- NaYSeTe (I212121): SCAN+rVV10 (remark: doubtful: it includes the strain energy of another functional's geometry) ΔEf -1.4 eV atom⁻¹
- In6GaAlAs8 (R3m, no. 160): PET-OMAD-S (machine-learned potential) ΔEf -0.2 eV atom⁻¹
- CaB2S4 (Cccm, no. 66): DFT (PBEsol) ΔEf -1.0 eV atom⁻¹
- Ca2Rh (Fm-3m, no. 225): mBEEF ΔEf -0.2 eV atom⁻¹
- Zr3Pt4Sb4 (I-42m, no. 121): DFT (PBEsol) ΔEf -0.9 eV atom⁻¹
- BaSr3H4N4 (Imm2, no. 44): PET-MAD-S 1.6 (machine-learned potential) ΔEf -0.8 eV atom⁻¹
- Zr2InN (R-3m, no. 166): r2SCAN meta-GGA ΔEf -1.2 eV atom⁻¹
- YTiAl (P4/nmm, no. 129): r2SCAN meta-GGA ΔEf -0.3 eV atom⁻¹